* film of Ta (110) on Mo-ended MoB2 (0001): r2SCAN+rVV10 (remark: this method failed its lab check) work of separation 5.39 J/m², work of adhesion (capped at twice the metal surface energy) 5.39 J/m², equilibrium wetting angle θeq 28 deg
* F-43m BeTe(110) on Pm-3m SrTiO3(110): r2SCAN+rVV10 work of separation 1.50 J/m², shortest interatomic distance across the interface 1.56 angstrom, interfacial dipole shift 1.44 eV
* CaSnO3 (10-14) [R-3] covered by Hf3AlN (001) [Cmcm]: r2SCAN+rVV10 (remark: this method failed a lab check: work of separation) work of separation 3.30 J/m²
* Ibam Ba2ZnBi2(010) on P63mc CdSe(11-20): r2SCAN+rVV10 work of separation 0.78 J/m², shortest interatomic distance across the interface 3.01 angstrom, interfacial dipole shift -2.29 eV
* film of Rh (111) on BeAl2O4 (100): r2SCAN+rVV10 (remark: this method failed a lab check: a work of adhesion's change between two substrates) work of separation 1.69 J/m², work of adhesion (capped at twice the metal surface energy) 1.69 J/m², equilibrium wetting angle θeq 112 deg
* C2/c LuNbO4(010) on R-3m GeSb2Te4(0001): r2SCAN+rVV10 work of separation 0.32 J/m², shortest interatomic distance across the interface 3.22 angstrom, interfacial dipole shift 0.21 eV
* SrSiO3 (11-1) [C2/c] covered by MgTe2O5 (001) [Pbcn]: r2SCAN+rVV10 work of separation 0.61 J/m², shortest interatomic distance across the interface 2.02 angstrom, interfacial dipole shift -0.45 eV
* film of Ir (001) on baddeleyite-type ZrO2 (−111): r2SCAN+rVV10 (remark: this method failed a lab check: a work of adhesion's change between two substrates) work of separation 1.67 J/m², work of adhesion (capped at twice the metal surface energy) 1.67 J/m², equilibrium wetting angle θeq 122 deg
* Sc(0001) on Ga2O3(100) (β-gallia structure): r2SCAN+rVV10 (remark: this method failed its lab check) work of separation 2.31 J/m², work of adhesion (capped at twice the metal surface energy) 2.31 J/m², equilibrium wetting angle θeq 57 deg
* Ta2N (10-10) [P-31m] covered by NiAl (110) [Pm-3m]: r2SCAN+rVV10 work of separation 3.33 J/m², shortest interatomic distance across the interface 2.01 angstrom, V_CPD 0.65 eV
* AlInP2 (100) [P-4m2] [zincblende (110)] covered by La2BiO2 (103) [I4/mmm]: r2SCAN+rVV10 (remark: this method failed a lab check: work of separation) work of separation 1.03 J/m²
* film of Bi (0001) on ThO2 (111): r2SCAN+rVV10 (remark: this method failed a lab check: a work of adhesion's change between two substrates) work of separation 0.36 J/m², work of adhesion (capped at twice the metal surface energy) 0.36 J/m², equilibrium wetting angle θeq 82 deg
* WSe2 (0001) [P63/mmc] covered by NbIr3 (111) [Pm-3m]: r2SCAN+rVV10 (remark: this method failed a lab check: work of separation) work of separation 1.31 J/m²
* P-6m2 MoP(0001) on R-3m Sb2Te3(0001): r2SCAN+rVV10 (remark: this method failed a lab check: work of separation) work of separation 2.54 J/m²
* Ca (111) [Fm-3m] covered by PdCoO2 (01-12) [R-3m]: r2SCAN+rVV10 work of separation 2.68 J/m², shortest interatomic distance across the interface 2.12 angstrom, V_CPD 1.87 eV
* HfS2 (0001) [P-3m1] covered by NaMgAs (001) [P4/nmm]: r2SCAN+rVV10 work of separation 0.48 J/m², shortest interatomic distance across the interface 2.90 angstrom, interfacial dipole shift -2.20 eV
* TeO2 (101) [P41212] covered by TaRu (101) [P4/mmm]: r2SCAN+rVV10 (remark: this method failed a lab check: work of separation) work of separation 3.72 J/m²
* ZnSnAs2 (110) [I-42d] covered by GeTe (110) [Fm-3m]: r2SCAN+rVV10 work of separation 0.81 J/m², shortest interatomic distance across the interface 2.62 angstrom, interfacial dipole shift 0.00 eV
* PbZrO3 (001) [Pbam] covered by ZrTe3 (001) [P21/m]: r2SCAN+rVV10 (remark: this method failed a lab check: work of separation) work of separation 0.45 J/m²
* Ba2ZrO4 (001) [I4/mmm] covered by Ti3SiC2 (10-12) [P63/mmc]: r2SCAN+rVV10 (remark: this method failed a lab check: work of separation) work of separation 0.93 J/m²
* BaBiO3 (010) [C2/m] covered by YF3 (010) [Pnma]: r2SCAN+rVV10 work of separation 1.06 J/m², shortest interatomic distance across the interface 2.20 angstrom, interfacial dipole shift 1.14 eV
* Ba(110) on SrO(001) (rock salt structure): r2SCAN+rVV10 (remark: this method failed a lab check: a work of adhesion's change between two substrates) work of separation 0.38 J/m², work of adhesion (capped at twice the metal surface energy) 0.38 J/m², equilibrium wetting angle θeq 92 deg
* film of Co (0001) on SrMoO4 (001): r2SCAN+rVV10 (remark: this method failed a lab check: a work of adhesion's change between two substrates) work of separation 0.88 J/m², work of adhesion (capped at twice the metal surface energy) 0.88 J/m², equilibrium wetting angle θeq 131 deg
* Ba2ZnBi2 (011) [Ibam] covered by K2Se (110) [Fm-3m]: r2SCAN+rVV10 work of separation 0.51 J/m², shortest interatomic distance across the interface 2.50 angstrom, interfacial dipole shift -1.41 eV
* Sb2S3 (100) [Pnma] covered by MoSi2 (110) [I4/mmm]: r2SCAN+rVV10 (remark: this method failed a lab check: work of separation) work of separation 1.07 J/m²
* BaTiO3 (100) [P4mm] covered by Si (110) [Fd-3m]: r2SCAN+rVV10 work of separation 1.46 J/m², shortest interatomic distance across the interface 1.65 angstrom, interfacial dipole shift 0.56 eV
* CuAlSe2 (110) [I-42d] covered by AlGaAs2 (100) [P-4m2] [zincblende (110)]: r2SCAN+rVV10 work of separation 1.55 J/m², shortest interatomic distance across the interface 2.33 angstrom, potential step due to the interface dipole -0.04 eV
* Pm-3m LaCd(111) on P63/mmc CuS(0001): r2SCAN+rVV10 work of separation 2.81 J/m², shortest interatomic distance across the interface 2.41 angstrom, V_CPD -0.26 eV
* MgAl2C2 (0001) [P-3m1] covered by Mo (111) [Im-3m]: r2SCAN+rVV10 (remark: this method failed a lab check: work of separation) work of separation 2.48 J/m²
* P41212 TeO2(110) on C2/c Ta2O5(111): r2SCAN+rVV10 work of separation 1.19 J/m², shortest interatomic distance across the interface 1.93 angstrom, interfacial dipole shift -1.34 eV
* AlSb (110) [F-43m] covered by PtSe2 (0001) [P-3m1]: r2SCAN+rVV10 (remark: this method failed a lab check: work of separation) work of separation 0.11 J/m²
* film of Cu (111) on Y2Si2O7 (110): r2SCAN+rVV10 (remark: this method failed a lab check: a work of adhesion's change between two substrates) work of separation 0.87 J/m², work of adhesion (capped at twice the metal surface energy) 0.87 J/m², equilibrium wetting angle θeq 122 deg